We ran r²SCAN+U on spinel Cr2O4Zn and found that its min ω_opt(Γ) over both magnetic orders is 183 1/cm and its spin-phonon shift Δωs-ph at q = 0 is 46 1/cm.

We ran r²SCAN+U on NaBaCo2O4 (sodium barium cobalt oxide) (I-4) and found that its min ω_opt(Γ) over both magnetic orders is 126 1/cm.